Simulation summary

With r2SCAN, we obtain for the (100) surface plane of As<sub>4</sub>GeSnZn<sub>2</sub> (No. 82) (11.5 Å thick film) a CBM depth below vacuum of 4.60 eV.